Computed values

Task: estimate the RPBE//rev-vdW-DF2 result for Ti(CH3)Cp2 adsorbed on Si-terminated C54-TiSi2(111) (remark: the same calculation in rev-vdW-DF2 missed its lab check; some starts fell apart, so it may be short-lived).
Answer: formation energy w.r.t. Ti(s) + CH4(g) + H2(g) 12.51 eV

Task: estimate the r²SCAN result for a Zn atom (neighbours O at 1.91, 1.97 and 1.99 Å; nearest metal In at 3.00 Å; 1.96 Å from the defect) at an O vacancy holding one H (charge 0; as H on metal; the missing O was bonded to 1 In, 1 Ga and 1 Zn; nearest metals In at 1.8 Å, Zn at 2.0 Å, Ga at 2.3 Å, In at 3.7 Å and Zn at 4.1 Å) in amorphous InGaZnO4 of low density (4.75 g/cm³) (remark: not checked against measurements; a learned potential made the glass; the isotropic part lacks core polarization; this form is never the stable one in HSE06).
Answer: isotropic ⁶⁷Zn hyperfine coupling constant 79.4 MHz, smallest-magnitude principal component of the zinc-67 hyperfine interaction 73.0 MHz, ⁶⁷Zn hyperfine coupling A_yy (intermediate-magnitude principal value) 74.9 MHz and ⁶⁷Zn hyperfine principal value (largest in magnitude) 90.3 MHz

Task: estimate the ωB97M-V//ωB97X-D3(BJ) result for gaseous SiMe3(dmp) (name: (3-dimethylaminopropyl)trimethylsilane).
Answer: energy of the rearranged cation relative to the cation at the neutral geometry -0.95 eV

Task: estimate the HSE06 on r2SCAN geometries result for a Zn atom (bonded to 4 O at 1.91 to 2.07 Å) in In-Ga-Zn oxide (amorphous, 1:1:2 metal atomic ratio) (quenched sample no. 2, free of defects) (remark: such values missed their lab check; a learned potential made the glass).
Answer: ⁶⁷Zn quadrupole coupling constant (C_Q) 21.7 MHz